WMo3Se2Te6 [Pmm2], Bi substituting for Mo (next to 6 Te), 1 in 6; rev-vdW-DF2; length of lattice vector a 3.515 Å; b-axis lattice constant 14.51 Å; lattice constant c 6.003 Å; doped-site bond distance d_avg, averaged over the 6 nearest neighbours 3.079 Å; ΔV/V (per-atom volumes) 5.468 %
1T-TiS2 [No. 164], Ti-site Sc, 25% Sc doping, +3% biaxial strain in the (0001) plane; PBE+D3(BJ); length of lattice vector a 3.458 Å; lattice constant c 5.436 Å; doped-site bond distance d_avg, averaged over the 6 nearest neighbours 2.515 Å; ΔV/V (per-atom volumes) -0.222 %
ordered MoSe0.75Te1.25 [No. 6]; rVV10; length of lattice vector a 6.264 Å; b-axis lattice constant 3.468 Å; lattice constant c 13.69 Å
MnP-type PtSi, Pt-site Zn, dopant: Zn, 12.5%; LDA; length of lattice vector a 5.551 Å; b-axis lattice constant 3.600 Å; lattice constant c 5.910 Å; doped-site bond distance d_avg, averaged over the 10 nearest neighbours 2.630 Å; ΔV/V (per-atom volumes) 0.012 %